Formula & Space group & Theory & Remark & Energy of formation [eV/atom] \\
\hline
sodium tetrathioarsenate & Pmn2_1 & GGA-PBEsol & - & -0.71 \\
ZnCu3Sn3SiP8 & C2 & r²SCAN & - & -0.11 \\
Mg3Pb4S3Se4 & R3m & rSCAN & doubtful: it includes the strain energy of another functional's geometry & -1.00 \\
MgSc2Br6 & C2/m & r²SCAN+D3(BJ) & - & -1.92 \\
CsHIF7 & P-1 & PET-MAD-S 1.6 (machine-learned potential) & - & -2.04 \\
Ni3Ag6Sb2 & C2/m & GGA-PBEsol & - & 0.13 \\
BaGaSbF & P4/nmm & GGA-PBEsol & - & -1.75 \\
Ba4MgIn & P4/mmm & r²SCAN & - & -0.23 \\
Mn2Hf2ZrS8 & C2 & PET-OMat-S (machine-learned potential) & - & -1.24 \\
LaYRuCu & F-43m & HSE06 & doubtful: it includes the strain energy of another functional's geometry & -0.26 \\
Ti2Cr2AlC3 & P63/mmc & BLYP & doubtful: it includes the strain energy of another functional's geometry & -0.54 \\
Fe6ZrGe4 & R-3m & SOGGA & not the ground state; doubtful: it includes the strain energy of another functional's geometry & -0.30 \\